Computed values

Crystal  Case  Functional  Remark  Log10 of the rate of crossing the barrier in s⁻¹ (from the gas at 1 Torr, per free site, 400 °C)  Log10 of the rate of crossing the barrier in s⁻¹ (from the gas at 1 Torr, per free site, 550 °C)  Log10 of the rate of crossing the barrier in s⁻¹ (from the gas at 1 Torr, per free site, 700 °C)  Log10 of the rate constant of crossing the barrier in s⁻¹ (from the adsorbed state, 400 °C)  Log10 of the rate constant of crossing the barrier in s⁻¹ (from the adsorbed state, 550 °C)  Log10 of the rate constant of crossing the barrier in s⁻¹ (from the adsorbed state, 700 °C)
clean GaP(110) surface  reaction Sb(CH3)3(g) → Sb(CH3)2* + CH3* (dissociative adsorption; Sb(CH3)2 goes to the P atom and CH3 to the Ga atom) at two bonded surface atoms (bare Ga and bare P), in-plane supercell area of 1.25 nm²  transition-state theory on HSE06-D3(BJ)//r2SCAN+rVV10  r2SCAN+rVV10 missed its lab check on barriers; a higher saddle may lie on the way  -2.3  -1.7  -1.2  -1.5  1.0  2.7